| compound | system | method | result |
|---|---|---|---|
| gaseous ZrCl3(StBu)⁺ | doublet, cation of: (tert-butanethiolato)trichlorozirconium | ωB97X-D3(BJ) | shortest central atom–ligand distance d(Zr–Cl) 2.271 Å; longest Zr–Cl distance from the central atom to a ligand 2.288 Å; d(Zr–S) 2.605 Å; minimum bond angle θ(Cl–Zr–Cl) 111 degrees; largest ∠Cl–Zr–Cl 116 degrees; minimum Cl-Zr-S angle 98 degrees |
| gaseous ZrCl3(OCH2CF3)⁺ | doublet, rearranged, cation of: trichloro(2,2,2-trifluoroethoxo)zirconium | ωB97X-D3(BJ) | shortest Zr–Cl interatomic distance 2.281 Å; d(Zr–O) 1.896 Å |
| gaseous ZrCl4(CO) | name: carbonyltetrachlorozirconium | ωB97X-D3(BJ) | shortest central atom–ligand distance d(Zr–Cl) 2.318 Å; longest Zr–Cl distance from the central atom to a ligand 2.336 Å; d(Zr–C) 2.609 Å; minimum C-Zr-Cl angle 78 degrees; largest angle subtended at Zr by C and Cl 180 degrees; minimum bond angle θ(Cl–Zr–Cl) 102 degrees |
| gaseous ZrCl3(dmae) | dmae: 2-dimethylaminoethoxo | PBE0-D3(BJ) | closest Zr-Cl separation between the central atom and its ligands 2.363 Å; r_max(Zr–Cl), central atom to ligand 2.381 Å; r(Zr-O) between the central atom and the ligand 1.927 Å; r(Zr-N) between the central atom and the ligand 2.512 Å; q_IAO of the central Zr 1.38 e; Bader charge of the central Zr atom 2.47 e |
| gaseous ZrCl4(PMe3)⁻ | doublet, anion of: tetrachloro(trimethylphosphine)zirconium | ωB97X-D3(BJ) | shortest central atom–ligand distance d(Zr–Cl) 2.454 Å; longest Zr–Cl distance from the central atom to a ligand 2.474 Å; d(Zr–P) 2.671 Å; minimum bond angle θ(Cl–Zr–Cl) 94 degrees; largest ∠Cl–Zr–Cl 131 degrees; minimum Cl-Zr-P angle 78 degrees |
| gaseous ZrCl4(OH2) | name: aquatetrachlorozirconium | ωB97X-D3(BJ) | shortest central atom–ligand distance d(Zr–Cl) 2.323 Å; longest Zr–Cl distance from the central atom to a ligand 2.359 Å; d(Zr–O) 2.372 Å; minimum bond angle θ(Cl–Zr–Cl) 98 degrees; largest ∠Cl–Zr–Cl 123 degrees; minimum Cl-Zr-O angle 78 degrees |
| gaseous ZrCl4(C2H4) | - | PBE0-D3(BJ) | closest Zr-Cl separation between the central atom and its ligands 2.318 Å; r_max(Zr–Cl), central atom to ligand 2.336 Å; r(Zr-C) between the central atom and the ligand 3.103 Å; q_IAO of the central Zr 1.26 e; Bader charge of the central Zr atom 2.38 e |
| gaseous ZrCl4(NH2Me) | - | PBE0-D3(BJ) | closest Zr-Cl separation between the central atom and its ligands 2.347 Å; r_max(Zr–Cl), central atom to ligand 2.358 Å; r(Zr-N) between the central atom and the ligand 2.419 Å; q_IAO of the central Zr 1.28 e; Bader charge of the central Zr atom 2.42 e |
| gaseous ZrCl3(dmp) | dmp: 3-dimethylaminopropyl | PBE0-D3(BJ) | closest Zr-Cl separation between the central atom and its ligands 2.360 Å; r_max(Zr–Cl), central atom to ligand 2.379 Å; r(Zr-C) between the central atom and the ligand 2.228 Å; r(Zr-N) between the central atom and the ligand 2.436 Å; q_IAO of the central Zr 1.31 e; Bader charge of the central Zr atom 2.34 e |
| gaseous ZrCl3(NHtBu)⁻ | doublet, anion of: (tert-butylamido)trichlorozirconium | ωB97X-D3(BJ) | shortest central atom–ligand distance d(Zr–Cl) 2.445 Å; longest Zr–Cl distance from the central atom to a ligand 2.467 Å; d(Zr–N) 2.060 Å; minimum bond angle θ(Cl–Zr–Cl) 102 degrees; largest ∠Cl–Zr–Cl 130 degrees; minimum Cl-Zr-N angle 103 degrees |
| gaseous ZrCl4(CO)⁺ | doublet, cation of: carbonyltetrachlorozirconium | ωB97X-D3(BJ) | shortest central atom–ligand distance d(Zr–Cl) 2.269 Å; longest Zr–Cl distance from the central atom to a ligand 2.447 Å; d(Zr–C) 2.475 Å; minimum C-Zr-Cl angle 81 degrees; largest angle subtended at Zr by C and Cl 146 degrees; minimum bond angle θ(Cl–Zr–Cl) 64 degrees |
| gaseous ZrCl4(NMe3)⁻ | doublet, anion of: tetrachloro(trimethylamine)zirconium | ωB97X-D3(BJ) | shortest central atom–ligand distance d(Zr–Cl) 2.456 Å; longest Zr–Cl distance from the central atom to a ligand 2.467 Å; d(Zr–N) 2.529 Å; minimum bond angle θ(Cl–Zr–Cl) 94 degrees; largest ∠Cl–Zr–Cl 127 degrees; minimum Cl-Zr-N angle 83 degrees |
| gaseous ZrCl4(OMe2)⁺ | doublet, cation of: tetrachloro(dimethyl ether)zirconium | ωB97X-D3(BJ) | shortest central atom–ligand distance d(Zr–Cl) 2.283 Å; longest Zr–Cl distance from the central atom to a ligand 2.464 Å; d(Zr–O) 2.153 Å; minimum bond angle θ(Cl–Zr–Cl) 63 degrees; largest ∠Cl–Zr–Cl 124 degrees; minimum Cl-Zr-O angle 84 degrees |
| gaseous ZrCl3(SMe) | - | PBE0-D3(BJ) | closest Zr-Cl separation between the central atom and its ligands 2.319 Å; r_max(Zr–Cl), central atom to ligand 2.336 Å; r(Zr-S) between the central atom and the ligand 2.380 Å; q_IAO of the central Zr 1.19 e; Bader charge of the central Zr atom 2.29 e |